Simulation summary

bare Cu(111), reaction Ru(tmm)(CO)3 → Ru(tmm)(CO)2* + CO* (Ru(tmm)(CO)3 = tricarbonyl(trimethylenemethane)ruthenium) at a full inhibitor layer of butanoic acid (bound by nPrCOOH → C4H7O2* + ½ H2; 6.1 per nm²), 1.48 nm² cell
functional: r2SCAN+rVV10
remark: a surface atom is drawn up, over an unknown barrier; an unconfirmed saddle; the inhibitors move aside, over an unknown barrier
Bader charge of the reacting Cu atom at the transition state: 0.57 e
Bader charge of the reacting Ru atom at the transition state: 0.72 e
Bader charge of the reacting C atom at the transition state: 0.90 e